First-principles data

| compound | symmetry | case | method | electronic DOS in a window of about ±0.4 eV centered on the Fermi energy [states/eV per atom] | spin polarization near EF [%] | largest atomic spin magnetic moment [μ_B] |
|---|---|---|---|---|---|---|
| Ta₂VSnSe₈ | P3m1, #156 | -3% [11-20] uniaxial strain | LDA | 0.532 | 19.33 | 1.013 |